DFT results

When the (100) surface plane of tetragonal Zr₂₁S₈ (I4/m) (outermost layer Zr, subsurface S) is calculated with r2SCAN, the outer atoms move out from slab middle (Zr) is 0.00 Å. When a random alloy of V1.5Cr0.5WO6 (P42/mnm) is calculated with r²SCAN+U, the mean sizes of spin moments in atomic spheres (V) is 1.50 μB and the mean sizes of spin moments in atomic spheres (Cr) is 2.42 μB. We ran r²SCAN with HSE06 band edges on a C substitutional on O in monoclinic LiTa₃O₈ (C2/c) (8f site at (0.12, 0.2, 0.6)) (remark: further charges may be stable) and found that its zero phonon line (electron capture at charge +3) is 2.55 eV, its relaxation energy (electron capture at charge +3) is 1.07 eV, its mean phonon energy (electron capture at charge +3) is 93 meV, its classical barrier to nonradiative capture (electron capture at charge +3) is 0.51 eV, its emission peak if radiative (electron capture at charge +3) is 1.48 eV and its emission width at 300 K (electron capture at charge +3) is 0.76 eV. When the (0001) surface plane of hexagonal CsPb(CO₃)F (P-6m2) (outermost layer PbCO₃, subsurface CsF, from the bulk band edges) is calculated with r2SCAN, the ionization potential is 6.23 eV. We ran r²SCAN with HSE06 band edges on a B substitutional on Al in sapphire (Al₂O₃) and found that its emission width at 300 K (electron capture at charge +1) is 0.82 eV. When the (10-1) surface plane of triclinic C₁₄H₁₈O₁₂S₂Zn (P-1) (outermost layer O (out of CH₂O₂S), subsurface H₂O (out of H₄O), 2 H (out of H₄O), CH₂OS (out of CH₂O₂S) and C) is calculated with r²SCAN+rVV10, the filled surface states above valence top is 0.64 eV and the tensile surface stress averaged over directions is 0.4 N/m. When the (10-11) surface plane of hexagonal Y₇Rh₃ (P6₃mc) (outermost layer Rh, subsurface 2 Y) is calculated with r2SCAN, the work function is 3.14 eV. When the (101) surface plane of tetragonal SrPtGe₃ (I4mm) (outermost layer Sr, subsurface Ge) is calculated with r2SCAN, the work function is 2.04 eV. When the (100) surface plane of cubic Zr₄C₃N (Pm-3m) (outermost layer Zr₂CN, subsurface Zr₂C₂) is calculated with r2SCAN, the work function is 3.03 eV. We ran r²SCAN with HSE06 band edges on a Cr substitutional on Ti in monoclinic Sr₂Ti₃O₈ (C2/m) (Wyckoff position 4h (0, 0.27, 0.5), at the chemical potential limit most favourable to the defect) and found that its formation energy with Fermi level at valence band top (charge +2) is -3.01 eV, its formation energy with Fermi level at valence band top (charge +1) is -1.50 eV, its formation energy with Fermi level at valence band top (charge 0) is 0.49 eV and its formation energy with Fermi level at valence band top (charge -1) is 2.82 eV. When the (011) surface plane of triclinic C₁₀H₁₄CdN₄O₄ (P-1) (outermost layer H, subsurface H (out of NH₂), C, C (out of CN), C, H, N (out of CN), NH (out of NH₂), H and C) is calculated with r²SCAN+rVV10, the outer atoms move out from slab middle (H) is 0.05 Å. We ran r²SCAN with HSE06 band edges on a Mg substitutional on Sc in monoclinic Sc₂Se₂S (C2/m) (2d site at (0, 0.5, 0.5), at the chemical potential limit giving the lowest defect formation energy) and found that its formation energy with Fermi level in mid gap is 0.31 eV. We ran r2SCAN on the (001) surface of SrMnRhGe2 (I-4m2) (ending in half a plane of Sr over Ge) and found that its work function is 2.19 eV. When the (0001) surface plane of NiAs-type PtBi (outermost layer a half layer of Bi, subsurface Pt) is calculated with r2SCAN, the surface energy is 1.01 J/m². When the (010) surface plane of orthorhombic Ti₃SiC (Cmcm) (outermost layer a half layer of Si, subsurface 2 Ti) is calculated with r2SCAN, the work function is 4.73 eV. We ran r²SCAN with HSE06 band edges on an Y-on-W antisite defect in monoclinic YWN₃ (P2₁/m) (remark: further charges may be stable) and found that its emission width at 300 K (hole capture at charge -3) is 0.37 eV. We ran r2SCAN on the (010) surface plane of orthorhombic HfZr₂IrAu₂Al₃ (Amm2) (outermost layer Zr, subsurface Au) and found that its tensile surface stress averaged over directions is 0.6 N/m. We ran r2SCAN on the (010) surface plane of orthorhombic TlCuHfS₃ (Cmcm) (outermost layer Tl, subsurface 2 S) and found that its tensile surface stress averaged over directions is -0.2 N/m. We ran r2SCAN on the (100) surface plane of monoclinic Ni₅Ge (C2/m) (outermost layer a half layer of NiGe, subsurface 2 Ni) and found that its outer atoms move out from slab middle (Ge) is -0.09 Å and its outer atoms move out from slab middle (Ni) is -0.12 Å. When the (10-10) surface plane of hexagonal Ho₅Ge₃C (P6₃/mcm) (outermost layer Ge, subsurface Ho) is calculated with r2SCAN, the surface energy is 1.37 J/m². We ran r²SCAN+U on monoclinic Y₅W₂O₁₂ (C2/m) and found that its nearest neighbours (W–O) is 1.93 Å and its nearest neighbours (Y–O) is 2.21 Å. We ran r²SCAN+rVV10 on the (110) surface plane of orthorhombic Rb₂S₃ (Cmc2₁) (outermost layer Rb, subsurface S and S, from the bulk band edges) and found that its electron affinity is 2.18 eV. We ran r2SCAN on Al on Zn's site next to a vacancy of S in zinc-blende ZnS (F-43m) and found that its transition level above valence band (+3/+1) is 0.54 eV and its transition level above valence band (+1/-1) is 1.99 eV. We ran r2SCAN on the (10-1) surface of CsDyMo2O8 (P2/c) (ending in half a plane of O over O, from the bulk band edges) (remark: 4f levels left out) and found that its ionization potential is 7.72 eV. When the (101) surface plane of tetragonal MnFe₄B₂P (I4/mcm) (outermost layer P, subsurface Fe) is calculated with r2SCAN, the work function is 4.72 eV. When the (11-24) surface plane of trigonal Na₂GeTeO₆ (P-31c) (outermost layer NaO, subsurface GeTeO₄) is calculated with r2SCAN, the surface energy is 0.80 J/m². When Sc on Ba's site in Ba2ScO3F (I4mm) (site 2a at 0 0 0.28) is calculated with r²SCAN with HSE06 band edges, the transition level above valence band (+1/0) is 4.15 eV and the transition level below conduction band (+1/0) is 0.89 eV. We ran r²SCAN with HSE06 band edges on a vacancy on the Ag sublattice in orthorhombic Ag₂SO₄ (Fddd) (at the chemical potential limit most favorable to the defect) (remark: further charges may be stable) and found that its formation energy with Fermi level in mid gap is -0.12 eV. We ran r2SCAN on the (100) surface plane of tetragonal Mg (I4/mmm) (outermost layer a half layer of Mg, subsurface Mg) and found that its surface energy is 0.80 J/m². Experiment gives Mg (P63/mmc) a mean surface energy of 0.79 J/m². When the (121) surface plane of distorted inverse spinel LiCuVO₄ (outermost layer O, subsurface a half layer of Li and 3 O) is calculated with r2SCAN, the moment within spheres of topmost atoms (Cu) is 0.62 μB. We ran r²SCAN with HSE06 band edges on a vacancy on the O sublattice in monoclinic AgSnO(PO₄) (C2/c) (8f site at (0.18, 0.42, 0.9)) (remark: further charges may be stable) and found that its zero phonon line (electron capture at charge +1) is 1.74 eV, its relaxation energy (electron capture at charge +1) is 1.32 eV, its mean phonon energy (electron capture at charge +1) is 28 meV and its classical barrier to nonradiative capture (electron capture at charge +1) is 0.03 eV. When the (001) surface plane of tetragonal Ca₄Mg₃Ag (P4/mmm) (outermost layer Mg, subsurface Ca and Ag) is calculated with r2SCAN, the work function is 3.29 eV.